First-principles data

Within PBEsol, Zr4CN(010) surface (Cmmm) (3.8 Å thin film) is found to have a mean distance to the nearest neighbour of 2.218 Å, a distance between the film's outermost nuclei of 2.903 Å and a shortest distance between two atoms of 2.206 Å.